Within r²SCAN+SOC, Pd substituting for Au (next to 6 Au and 6 Cu) in Au7Cu2 (P-31m) (1 in 21) (remark: doubtful) is found to have a DOS near EF (about ±0.4 eV) of 0.254 states/eV per atom.
A neutral interstitial C atom in Mo8W (I4/mmm, tetragonal) (27-atom host supercell) was studied in BEEF-vdW, where its DOS near EF (about ±0.4 eV) equals 0.690 states/eV per atom.
Within vdW-DF3-opt2, a neutral interstitial C atom in Al3Cu2Ru (P4/mmm, tetragonal) (24-atom host supercell) is found to have a DOS near EF (about ±0.4 eV) of 0.236 states/eV per atom.
Within HISS, Al3Co (Cmcm, orthorhombic) is found to have a DOS near EF (about ±0.4 eV) of 0.194 states/eV per atom.
Zn incorporated on the Ni sublattice in Ni2UP2 (I4/mmm, tetragonal) (substituted fraction x = 1/10) was studied in r²SCAN, where its DOS near EF (about ±0.4 eV) equals 0.816 states/eV per atom, its DOS spin polarization near EF equals 19.58 %, its total spin moment ms of the cell equals 12.98 μ_B and its maximum spin magnetic moment on a single atom equals 2.191 μ_B.
A neutral S interstitial in Sc3SiS2 (Immm, orthorhombic) (30-atom host supercell) was studied in HSE, where its DOS near EF (about ±0.4 eV) equals 0.271 states/eV per atom.
Bi substituting for W in ZnWN2 (P63mc) (1 in 8) was studied in HSE, where its DOS near EF (about ±0.4 eV) equals 0.110 states/eV per atom.
A neutral Ag-on-Pt antisite in Ag3Pt2La (P6/mmm, hexagonal) (36-atom host supercell) was studied in vdW-DF-C09, where its DOS near EF (about ±0.4 eV) equals 0.372 states/eV per atom.
Within r²SCAN, Mn incorporated on the Co sublattice in GaCoGe (P4/nmm, tetragonal) (substituted fraction x = 1/8) is found to have a DOS near EF (about ±0.4 eV) of 0.347 states/eV per atom, a DOS spin polarization near EF of 3.70 %, a total spin moment ms of the cell of 8.016 μ_B and a maximum spin magnetic moment on a single atom of 3.128 μ_B.
BiSn2Pd9 (P4/mmm, tetragonal) was studied in r²SCAN+SOC, where its DOS near EF (about ±0.4 eV) equals 0.342 states/eV per atom.
Within r²SCAN+SOC, La2Pd4Zn3In (P-4m2) is found to have a DOS near EF (about ±0.4 eV) of 0.580 states/eV per atom.
Within DFT-LDA, Co substituting for Cu in Cu2ZnSnSe2Te2 (Fmm2) (1 in 8) (remark: doubtful: the run may have ended in a false, metastable or unconverged electronic or spin state) is found to have a DOS near EF (about ±0.4 eV) of 0.359 states/eV per atom, a total spin moment ms of the cell of 0.000 μ_B and a maximum spin magnetic moment on a single atom of 0.000 μ_B.